Simulation summary

At the r2SCAN, intrinsic part, bands filled at 300 K level, AuBiSi [P213, #198] shows an intrinsic spin Hall conductivity calculated with r²SCAN of 340 ħ/e S/cm and a collinear spin Hall conductivity from r2SCAN with spins parallel to the spin current of 164 ħ/e S/cm.
According to r2SCAN, intrinsic part, bands filled at 300 K, HgPt3Zn2 [P4/mmm, #123] has an intrinsic spin Hall conductivity calculated with r²SCAN of 465 ħ/e S/cm and a collinear spin Hall conductivity from r2SCAN with spins parallel to the spin current of 63 ħ/e S/cm.
According to r2SCAN, intrinsic part, bands filled at 300 K, H3Pt3Y [P63/mmc, #194] has an intrinsic spin Hall conductivity calculated with r²SCAN of 565 ħ/e S/cm and a collinear spin Hall conductivity from r2SCAN with spins parallel to the spin current of 443 ħ/e S/cm.
According to r2SCAN, intrinsic part, bands filled at 300 K, Ta5N6 [P63/mcm] has an intrinsic spin Hall conductivity calculated with r²SCAN of -187 ħ/e S/cm and a collinear spin Hall conductivity from r2SCAN with spins parallel to the spin current of 84 ħ/e S/cm.
According to r2SCAN, intrinsic part, bands filled at 300 K, HPbY [P-6m2, #187] has an intrinsic spin Hall conductivity calculated with r²SCAN of 293 ħ/e S/cm and a collinear spin Hall conductivity from r2SCAN with spins parallel to the spin current of 232 ħ/e S/cm.
At the r2SCAN, intrinsic part, bands filled at 300 K level, LaAuSb2 [P4/nmm] shows an intrinsic spin Hall conductivity calculated with r²SCAN of -32 ħ/e S/cm and a collinear spin Hall conductivity from r2SCAN with spins parallel to the spin current of 17 ħ/e S/cm.
According to r2SCAN, intrinsic part, bands filled at 300 K, AuSb6Sn3 [R-3m, #166] has an intrinsic spin Hall conductivity calculated with r²SCAN of 731 ħ/e S/cm and a collinear spin Hall conductivity from r2SCAN with spins parallel to the spin current of 81 ħ/e S/cm.